Task: estimate the r2SCAN+U result for BaFe2IrO6(O2) in C2/m, no. 12.
Answer: barium 5d density of states at the Fermi energy per eV per barium atom 0.009, iron 3d density of states at the Fermi energy per eV per iron atom 0.010, iridium 5d density of states at the Fermi energy per eV per iridium atom 0.30 and oxygen 2p density of states at the Fermi energy per eV per oxygen atom 0.062

Task: estimate the DFT (r2SCAN) result for Ti3IrPtIn3 in P-6, no. 174.
Answer: heat of formation -0.63 eV per atom

Task: estimate the DFT (r2SCAN) result for Ta4ZnC3 in P63/mmc, no. 194.
Answer: tantalum 5d density of states at the Fermi energy per eV per tantalum atom 0.13, zinc 3d density of states at the Fermi energy per eV per zinc atom 0.005 and carbon 2p density of states at the Fermi energy per eV per carbon atom 0.015

Q: What does DFT (r2SCAN) give for Zr2Cu2In in P4/mbm?
A: The NN Cu–Cu separation is 2.47 angstrom, the Zr–Cu nearest-neighbor distance is 2.73 angstrom and the Cu–In nearest-neighbor distance is 2.82 angstrom.

Task: estimate the DFT (r2SCAN) result for Ba2Pt8As in Amm2, no. 38.
Answer: ε′(633 nm) -3.9 and dielectric loss factor ε″ at 633 nm wavelength 23

Q: What does DFT (r2SCAN) give for cobalt diphosphide (CoP2) in P21/c, no. 14?
A: The single-crystal elastic constant C46 is -35.1 GPa.

Task: estimate the DFT (r2SCAN) result for Y2Zn2In3 in Cmcm, no. 63.
Answer: 400–700 nm absorption cross section per volume of a sphere in water in the small-particle limit 13 μm²/μm³ and 700–1350 nm absorption cross section per volume of a sphere in water in the small-particle limit 4.3 μm²/μm³

Task: estimate the DFT (r2SCAN) result for BaAg in Cmcm, no. 63.
Answer: imaginary part of the dielectric constant due to interband transitions at 3 eV 5.2 and imaginary part of the dielectric constant due to interband transitions at 5 eV 2.9

Q: What does DFT (r2SCAN) give for Lu2Ni17 in P63/mmc?
A: The DOS at the Fermi level is 1.01 per eV per atom.

Task: estimate the DFT (r2SCAN) result for Sr2PdIn2Sn4 in I4/mmm, no. 139.
Answer: DOS at the Fermi level 0.40 per eV per atom

Task: estimate the DFT (r2SCAN) result for Ba6RhPt in R-3, no. 148.
Answer: bulk elastic modulus 14 GPa

Task: estimate the DFT (r2SCAN) result for Zr10Sn3Sb3 in P-62m, no. 189.
Answer: zirconium 4d density of states at the Fermi energy per eV per zirconium atom 0.86, tin 5s density of states at the Fermi energy per eV per tin atom 0.010, tin 5p density of states at the Fermi energy per eV per tin atom 0.070, antimony 5s density of states at the Fermi energy per eV per antimony atom 0.012 and antimony 5p density of states at the Fermi energy per eV per antimony atom 0.061